CHOH/Ru(0001); rev-vdW-DF2 (remark: some starts fell apart, so it may be short-lived); shortest bond from adsorbate C to surface Ru: 2.06 Å; shortest bond from adsorbate O to surface Ru: 2.21 Å; C-H bond length within the adsorbate: 1.10 Å; C-O bond length within the adsorbate: 1.48 Å; O-H bond length within the adsorbate: 0.98 Å